The (010) surface of MnOF2 [P21/c] (9.8 Å film) was studied in HSE06 hybrid DFT, where its calculated band gap equals 1.3 eV. The neutral Cu_Co defect (11-fold site) in Co2PtCu4Al3 [P3m1] (30-atom cell) was studied in r2SCAN+rVV10, where its density of states within about 0.4 eV of the Fermi level equals 0.451 states/eV per atom, its spin polarisation near the Fermi level equals -20.48 %, its net spin moment of the cell equals 8.308 μB and its largest spin moment on one atom equals 1.821 μB. Within r2SCAN+SOC, the (001) facet of Rb2MoO2S2 [C2/c] (8.4 Å film) is found to have an ionization potential of 5.9 eV. The neutral V_Ti defect in Zr2TiIn [P4/mmm] (32-atom cell) was studied in r2SCAN meta-GGA, where its density of states within about 0.4 eV of the Fermi level equals 1.070 states/eV per atom.